Simulation summary

Compound, System, Method, Remark, Result
Mg substituting for Ti with an associated O vacancy at the (100) 180° domain wall in the tetragonal phase of PbTiO3, "in-plane lattice (a, b) clamped to SrTiO3, charge 0, defect coordinates (0.5, 0.5, 0.5) and (0.5, 0.5, 0) referred to the non-polar parent unit cell, 1 defect / 65 Å² of wall", PBEsol on r²SCAN+rVV10 geometries, not checked against measurements; the defect partly reverses its neighbours, defect-to-DW binding energy (positive means attraction) 0.061 eV
Sr_Hf defect at the head-to-tail 90° (011) domain wall in Pca21 HfO2, "twin by axis permutation (a,c,b), exchanging b and c, net defect charge -2, position (0, 0, 0) in the nonpolar prototype cell, A_wall = 74 Å² per defect", r²SCAN+rVV10, "not checked against measurements; the periodic cell distorts the wall's potential step; the wall slides freely from some places; the wall is held partway through a step, so it depends on the defects' spacing; uncorrected for its images' field, which can attract the wall", defect-to-DW binding energy (positive means attraction) 0.196 eV
Y on the Hf sublattice paired with a missing O atom at the 180° ferroelectric domain wall on (110) in polar orthorhombic (Pca2₁) Hf0.5Zr0.5O2, "tetragonal pattern of opposite sign on the two sides, aligned polar layers, cation types alternating layer by layer along c, two-site defect carrying charge +1 at (0, 0, 0) and (0.25, -0.25, 0.25) in the high-symmetry nonpolar cell, 3-coordinate O position, 1 defect per 74 Å² of DW", r²SCAN on r²SCAN+rVV10 geometries, "not checked against measurements; uncorrected for its images' field, which can attract the wall", defect-to-DW binding energy (positive means attraction) 1.016 eV; abs(ΔE) between the two domains 0.000 eV
Si(Hf) substitutional point defect at the 180° domain wall with (010) wall plane in FE orthorhombic Pca2_1 Hf0.5Zr0.5O2, "with the tetragonal pattern reversed and the polar layers in register, which is locally Pbca, cations ordered in planes that alternate along c, at +1% biaxial strain across the polar axis, charge 0, defect at (0, 0, 0) of the non-polar parent's cell, one defect per 53 Å² of wall", HSE06 on r²SCAN+rVV10 geometries, not checked against measurements, defect-to-DW binding energy (positive means attraction) -0.033 eV; abs(ΔE) between the two domains 0.000 eV
tetragonal PbTiO3 with an oxygen vacancy at a 180° domain wall on the (110) plane, "a and b fixed to the SrTiO3 lattice, q = +2, defect site (0.5, 0.5, 0) in the paraelectric reference cell, 91 Å² of wall per defect", r²SCAN on r²SCAN+rVV10 geometries, "not checked against measurements; uncorrected for its images' field, which can attract the wall", defect-to-DW binding energy (positive means attraction) 0.279 eV; abs(ΔE) between the two domains 0.001 eV